| compound | symmetry | system | functional | remark | result |
|---|---|---|---|---|---|
| NbC | Fm-3m, #225 | Au on the C site | DFT (r2SCAN) | - | Bader charge on Au -0.99 e; μ(Au) 0 Bohr magnetons; relaxation volume ΔV_rel 15.9 Å3; minimum Au-Nb distance 2.52 Å; minimum Au-C distance 3.18 Å |
| an extra Au atom in amorphous HfSiO4 | - | charge -1, mean over cells' lowest sites | DFT (r2SCAN) | a learned potential made the glass | Bader charge of Au -0.55 e; total magnetization 0.0 Bohr magnetons |
| MoC | P-6m2, #187 | vacancy-mediated Au diffusion, on C's site, paired with a vacancy of C | DFT (r2SCAN) | - | net atomic charge of Au from Bader analysis, lowest-energy state -0.64 e; magnetic moment of Au in the lowest-energy state 0 Bohr magnetons; ground-state relaxation volume 14.3 Å3; shortest Au–Mo interatomic distance in the most stable configuration 2.42 Å; shortest Au–C interatomic distance in the most stable configuration 2.43 Å |